Compound & Symmetry & Case & Functional & Remark & Result \\
\hline
BaCu2Si & P63/mmc & (10-10) surface, 3.6 Å film & DFT-PBEsol & doubtful & density of states within about 0.2 eV of the Fermi level 0.377 states/eV per atom \\
CoFe$_{6}$ & I4/mmm & (110) face, 5.9 Å thick film & DFT-PBEsol & - & density of states within about 0.2 eV of the Fermi level 1.000 states/eV per atom; spin polarisation near the Fermi level -31.08 %; largest spin moment on one atom 2.740 μB \\
HgSnS$_{2}$ & P-1 & (110) face, 9.2 Å thick film & HSEsol & - & density of states within about 0.2 eV of the Fermi level 0.134 states/eV per atom \\
AlNi$_{2}$Mo & P4/mmm & (110) face, 7.6 Å thick film & DFT-r2SCAN & - & density of states within about 0.2 eV of the Fermi level 0.767 states/eV per atom \\